Computed values

## short-circuited Al(111)/wurtzite Al$_{0.67}$Sc$_{0.33}$N(0001)/Al(111) capacitor, 8 cation planes thick, ordered alloy with zigzag chains of the rarer cation, fcc Al strained to fit the film, abrupt single-domain model, with 1/3 N added for each outermost cation at its top interface, polarized away from the top interface
RPBE on r²SCAN+rVV10 geometries results
remark: not checked against measurements; an electrode reconstructed; an electrode reconstructed in the reference capacitor
shift of the top interface's electron barrier from the stoichiometric interface's: -0.12 eV

## (001)-oriented SrRuO$_3$/P4mm-BaTiO$_3$/SrRuO$_3$ heterostructure with SrO-terminated electrodes under short-circuit boundary conditions, 17 cation planes thick, ending in TiO2, cubic perovskite SrRuO3 strained to fit the film, abrupt single-domain model, with Zr in place of all the outermost cations at its top interface, polarized away from the top interface
LDA on r²SCAN+rVV10 geometries results
remark: not checked against measurements; a band edge is near the Fermi level in r2SCAN+rVV10, so carriers may spill into the film
shift of the top interface's electron barrier from the stoichiometric interface's: -0.20 eV

## short-circuited Ru(0001)/Pca2_1-Hf$_{0.5}$Zr$_{0.5}$O$_2$(111)/Ru(0001) heterostructure, 6 cation planes thick, ordered alloy, hcp Ru strained to fit the film, abrupt single-domain model, polarization counted from cubic fluorite, with 1/2 O removed and 1/2 F added for each outermost cation at its top interface, polarized toward the top interface
PBEsol on r²SCAN+rVV10 geometries results
remark: not checked against measurements
shift of the top interface's electron barrier from the stoichiometric interface's: -0.13 eV

## short-circuited Mo(110)/Pca2_1-Hf$_{0.5}$Zr$_{0.5}$O$_2$(001)/Mo(110) heterostructure, 8 cation monolayers of ordered alloy, misfit taken up by straining the bcc Mo, abrupt interfaces, no domain walls, 1/2 ML of H added at the top interface (ML = one per outermost cation), upward polarization referred to cubic fluorite
TASK on r²SCAN+rVV10 geometries results
remark: not checked against measurements
shift of the top interface's electron barrier from the stoichiometric interface's: 0.44 eV

## a shorted capacitor of polar (Pca21) Hf0.5Zr0.5O2 (001) between W(110) electrodes, 8 cation planes thick, ordered alloy, bcc W strained to fit the film, abrupt single-domain model, polarization counted from cubic fluorite, with Ti in place of all the outermost cations at its top interface, polarized away from the top interface
TASK on r²SCAN+rVV10 geometries results
remark: not checked against measurements
shift of the top interface's electron barrier from the stoichiometric interface's: 0.22 eV

## short-circuited Pt(111)/wurtzite Al$_{0.67}$Sc$_{0.33}$N(0001)/Pt(111) capacitor, 8 cation planes thick, ordered alloy with zigzag chains of the rarer cation, fcc Pt strained to fit the film, abrupt single-domain model, with Al in place of all the outermost cations at its top interface, polarized away from the top interface
PBEsol on r²SCAN+rVV10 geometries results
remark: not checked against measurements
shift of the top interface's electron barrier from the stoichiometric interface's: 0.08 eV

## (0001)-oriented wurtzite Al$_{0.67}$Sc$_{0.33}$N between short-circuited titanium-terminated TiN(111) electrodes, 8 cation planes thick, ordered alloy with zigzag chains of the rarer cation, rock-salt TiN strained to fit the film, abrupt single-domain model, with 1 N added for each outermost cation at its top interface, polarized away from the top interface
PBEsol on r²SCAN+rVV10 geometries results
remark: not checked against measurements; the electrode is strained by up to 5.6%; an electrode reconstructed
shift of the top interface's electron barrier from the stoichiometric interface's: 1.23 eV

## a shorted capacitor of polar (Pca21) Hf0.5Zr0.5O2 (001) between Ti-ended TiN(111) electrodes, 8 cation planes thick, ordered alloy, rock-salt TiN strained to fit the film, abrupt single-domain model, polarization counted from cubic fluorite, with Ti in place of all the outermost cations at its top interface, polarized away from the top interface
TASK on r²SCAN+rVV10 geometries results
remark: not checked against measurements; the film became distorted at an interface; the reference film became distorted at an interface
shift of the top interface's electron barrier from the stoichiometric interface's: 0.48 eV